Computed values

compound & space group & case & functional & remark & result \\
\hline
WSSe & - & sheet, two layers, parallel, S over W & HSE06@PBE & doubtful & electron affinity 2.95 eV \\
PbSnTeSe & P4/mmm & - & r2SCAN meta-GGA & - & formation energy -0.44 eV/atom \\
Mo$_{2}$PtAg intermetallic & Pmm2, no. 25 & - & DFT (PBEsol) & doubtful: it includes the strain energy of another functional's geometry & formation energy 0.10 eV/atom \\
SrPd$_{2}$AsP & I4mm, no. 107 & - & MACE-MPA-0 (machine-learned potential) & - & elastic constant C44 36.38 GPa; highest zone-centre vibration of the computed cell 229.1 cm⁻¹; Poisson's ratio (Hill average) 0.340; longitudinal speed of sound in a polycrystal 4.149 km/s; transverse speed of sound in a polycrystal 2.044 km/s; elastic Debye temperature 255.3 K \\
ordered Hf$_{0.5}$Zr$_{0.5}$Se$_{0.5}$S$_{0.5}$Te & Pm, no. 6 & 2/2 superlattice & PBE+D3(BJ) & - & formation energy -1.17 eV/atom \\
ordered Mg$_{0.5}$Zn$_{0.5}$SnO$_{3}$ & Pm, no. 6 & 2/2 superlattice & DFT (PBEsol) & - & volume 11.8 Å³/atom \\
lead mercury telluride PbHgTe$_{2}$ & - & 2D form, two monolayers stacked with a 180° twist, tellurium above tellurium & HSE06 hybrid DFT & doubtful & electron affinity 4.43 eV \\
indium monoselenide & - & 2D form, bilayer, parallel stacking, Se above a hollow site & DFT-LDA & - & calculated band gap 0.86 eV \\